DFT (PBEsol) predicts that monoclinic TaMoAs4 [No. 10] has a B_0 of 150 GPa. MEAM (force field) gives FeCoNi3 [I4mm] a B_0 of 191 GPa.